Simulation summary

gas-phase reaction [Ga(vinyl)Cl2]2 → 2 Ga(vinyl)Cl2 by CCSD(T)//PBE0-D3(BJ) (remark: not checked against measurements) -> dissociation enthalpy at 298 K 91.4 kJ mol⁻¹
the gas-phase reaction [AlCl2(OH)]2 → 2 AlCl2(OH) by ωB97M-V//PBE0-D3(BJ) (remark: not checked against measurements) -> dissociation enthalpy at 298 K 262.4 kJ mol⁻¹, G(products) − G(reactants) at 298 K and 1 bar 202 kJ mol⁻¹, G(products) − G(reactants) at 500 K and 1 bar 159 kJ mol⁻¹, G(products) − G(reactants) at 700 K and 1 bar 116 kJ mol⁻¹